Calculated properties

## Mn$_{5}$Co$_{3}$B$_{32}$ in P2/m
r2SCAN results
remark: the magnetic order is undecided
size of the spin polarisation at Fermi level: 28 %
lead of parallel spins over the best other order: -2 meV per magnetic atom

## Sc$_{3}$C$_{2}$ in C2/m
r2SCAN results
remark: the magnetic order is undecided
size of the spin polarisation at Fermi level: 33 %

## Co$_{3}$Ni$_{2}$Pt in C2
r2SCAN results
size of the spin polarisation at Fermi level: 63 %
lead of parallel spins over the best other order: 31 meV per magnetic atom

## Bi$_{14}$Mg$_{3}$Ni$_{5}$As$_{2}$O$_{48}$ in P2
r2SCAN+U results
remark: the magnetic order is undecided
size of the spin polarisation at Fermi level: 1 %
lead of parallel spins over the best other order: -8 meV per magnetic atom

## Bi3Mo4O16 in Cc
r2SCAN results
remark: the magnetic order is undecided
size of the spin polarisation at Fermi level: 56 %
lead of parallel spins over the best other order: 3 meV per magnetic atom

## Sc4Ti9C11 in C2/m
r2SCAN results
remark: the magnetic order is undecided
size of the spin polarisation at Fermi level: 31 %